First-principles data

GGA-PBEsol run on tetragonal Cs₂GaH₄F (P4/mmm) finished: me* = 0.46 m_0